orthorhombic BaAg5Zn2 [Immm], (010) surface, 11.4 Å thick film
functional: hybrid DFT (HSE06)
remark: doubtful
density of states within about 0.2 eV of the Fermi level: 0.320 states/eV per atom

ScNi, thin film exposing the (110) face, ~9 Å thick, outermost Ni replaced by Pt
functional: hybrid DFT (HSE06)
density of states within about 0.2 eV of the Fermi level: 0.435 states/eV per atom

VPdS2 [P-6m2], (11-20) surface, 9.2 Å film
functional: TM
density of states within about 0.2 eV of the Fermi level: 0.595 states/eV per atom

trigonal Mo2Al [P-3m1], (10-11) surface, 4.4 Å thick film
functional: v2-sregTM
density of states within about 0.2 eV of the Fermi level: 0.900 states/eV per atom

tetragonal MnNi2Ga3 [P4/mmm], (110) surface, 3.9 Å thick film
functional: DFT-PBEsol
density of states within about 0.2 eV of the Fermi level: 0.546 states/eV per atom
spin polarisation near the Fermi level: -15.82 %
largest spin moment on one atom: 3.507 μB

trigonal V2W [P-3m1], (10-10) surface, 3.7 Å thick film
functional: DFT-PBEsol
density of states within about 0.2 eV of the Fermi level: 1.458 states/eV per atom

cubic TaNbWMo [F-43m], (110) surface, 6.8 Å thick film
functional: rMS-RPBEl
density of states within about 0.2 eV of the Fermi level: 1.023 states/eV per atom

tetragonal Zr4TaC4 [I4/m], (100) surface, 7.3 Å thick film
functional: HISS
density of states within about 0.2 eV of the Fermi level: 0.322 states/eV per atom

LuZnSn2, thin film exposing the (100) face, thickness t ≈ 8 Å
functional: hybrid DFT (HSE06)
remark: doubtful
density of states within about 0.2 eV of the Fermi level: 0.458 states/eV per atom

rhombohedral Sc4Pt3Ga [R-3m], (11-20) surface, 6.9 Å thick film
functional: DFT (r2SCAN)
density of states within about 0.2 eV of the Fermi level: 0.608 states/eV per atom

tetragonal Sc3Ir2Ni [P4/mmm], (101) surface, 12.0 Å thick film
functional: DFT-PBEsol
density of states within about 0.2 eV of the Fermi level: 0.472 states/eV per atom

orthorhombic Ge5Si3C2 [Imm2], (100) surface, 3.6 Å thick film
functional: DFT (LDA)
density of states within about 0.2 eV of the Fermi level: 0.196 states/eV per atom

BaCaZn [P4/nmm], (110) surface, 5.4 Å film
functional: DFT (r2SCAN)
density of states within about 0.2 eV of the Fermi level: 1.046 states/eV per atom

Mn2Ag2AlS6, thin film exposing the (010) face, ~10 Å thick, indexed on the ordered crystal's axes, outermost S replaced by Te
functional: DFT (r2SCAN)
density of states within about 0.2 eV of the Fermi level: 0.122 states/eV per atom
spin polarisation near the Fermi level: 93.07 %
largest spin moment on one atom: 3.155 μB

tetragonal MgLaPt [P4/nmm], (100) surface, 10.5 Å thick film
functional: DFT-PBEsol
density of states within about 0.2 eV of the Fermi level: 0.686 states/eV per atom

monoclinic La3IrPt [C2/m], (100) surface, 14.2 Å thick film
functional: r2SCAN+SOC
density of states within about 0.2 eV of the Fermi level: 0.737 states/eV per atom